Task: estimate the r2SCAN+rVV10 on r2SCAN geometries result for cleavage through a sheet of Y on Cu sites in the (111) plane of Cu (Fm-3m) (4.52 Y per nm² or 1 per 4 primitive cells of the plane, neutral cell, cut between atomic planes 2.06 Å apart) (remark: not checked against measurements).
Answer: change in the rigid work of separation per Y atom (from the pure crystal's) -1.64 eV, peak traction (in rigid separation, estimated at r2SCAN's peak opening) 11.8 GPa and relative change in the peak traction (from the pure crystal's, estimated at r2SCAN's peak opening) -50.9 %

Task: estimate the PBEsol on rescaled r2SCAN geometries result for cleavage along a (111) plane doped with Y at Al sites in Al (Fm-3m, #225) (3.63 Y atoms/nm² (1 per 4 primitive surface cells), charge-neutral supercell, cleaved between atomic layers 2.30 Å apart) (remark: not checked against measurements).
Answer: change in the rigid work of separation per Y atom (from the pure crystal's) 0.05 eV, peak traction (in rigid separation, estimated at r2SCAN's peak opening) 12.6 GPa and relative change in the peak traction (from the pure crystal's, estimated at r2SCAN's peak opening) 3.4 %